Calculated properties

Ca₃Pt₂Rh₂Ge₄ in Immm, neutral calcium vacancy (VCa) (12-fold site), 33-atom simulation cell, with respect to the elemental phases
functional: DFT-PBEsol
ΔEf: 3.4 eV

WPdNi₄ in F4̄3m, neutral nickel antisite on the palladium site (NiPd), 24-atom simulation cell, with respect to the elemental phases
functional: r²SCAN+rVV10
ΔEf: 0.5 eV

Hf4ZrSe8Te2, neutral Zr-on-Hf antisite (site 2 of 4) in a sheet, 30-atom cell, from the pure elements
functional: DFT-r2SCAN
remark: doubtful: it includes the strain energy of another functional's geometry
ΔEf: 0.0 eV

WV₃SeTe₇ in Cm, neutral tellurium vacancy (Vac_Te) (site 5 of 7), 36-atom simulation cell, with respect to the elemental phases
functional: DFT (LDA)
remark: doubtful: it includes the strain energy of another functional's geometry
ΔEf: 1.2 eV

Mo₇Ag in P4/mmm, neutral silver antisite on the molybdenum site (AgMo) (site 3 of 3), Ag-rich case, periodic cell with 32 atoms
functional: PET-OMat-S (machine-learned potential)
ΔEf: 1.9 eV

ordered Mg₀.₅Hg₀.₅S in R3̄m, neutral magnesium antisite on the mercury site (MgHg), 28-atom simulation cell, with respect to the elemental phases
functional: DFT-HSE06
remark: doubtful: it includes the strain energy of another functional's geometry
ΔEf: -0.9 eV

LaZnHfAs₃ in P2₁/m, neutral arsenic antisite on the zinc site (AsZn), 24-atom simulation cell, with respect to the elemental phases
functional: MACE-MPA-0 (machine-learned potential)
ΔEf: 1.5 eV

TiVInC in P3̄m1, neutral carbon vacancy (Vac_C) (next to 6 V), 32-atom simulation cell, with respect to the elemental phases
functional: DFT-HSE06
remark: doubtful: it includes the strain energy of another functional's geometry
ΔEf: 2.2 eV

KAg₂SbSe₄ in I4̄2m, neutral silver vacancy (VAg), 32-atom simulation cell, with respect to the elemental phases
functional: DFT-PBEsol
ΔEf: 0.3 eV

ordered Mg₀.₂₅Cd₀.₅Hg₀.₂₅Te in Pm, neutral tellurium vacancy (VTe) (next to 1 Cd, 1 Hg and 2 Mg), 32-atom simulation cell, with respect to the elemental phases
functional: vdW-DF2
remark: doubtful: it includes the strain energy of another functional's geometry
ΔEf: 1.3 eV

Nb₁₄WFe in P4/mmm, neutral iron antisite on the niobium site (FeNb) (site 1 of 5), 32-atom simulation cell, with respect to the elemental phases
functional: DFT-r2SCAN
ΔEf: 0.8 eV

CrB2 in P63/mmc, neutral B vacancy (site 2 of 3), 48-atom cell, B-rich
functional: DFT-PBEsol
ΔEf: 1.4 eV

RhPd₂In₄ in I4/mmm, neutral indium vacancy (VIn), 28-atom simulation cell, with respect to the elemental phases
functional: DFT-r2SCAN
ΔEf: 1.2 eV

BaPtP2 in P2/m, neutral P vacancy, 32-atom cell, from the pure elements
functional: DFT-r2SCAN
ΔEf: 2.2 eV

CuTi₂Bi₃ in P4̄m2, neutral copper antisite on the bismuth site (CuBi) (8-fold site), 24-atom simulation cell, with respect to the elemental phases
functional: DFT-PBEsol
ΔEf: 1.5 eV

Pb₇SnSe₃Te₅ in P1, neutral selenium antisite on the lead site (SePb) (site 5 of 7), 32-atom simulation cell, with respect to the elemental phases
functional: DFT-r2SCAN
ΔEf: 2.1 eV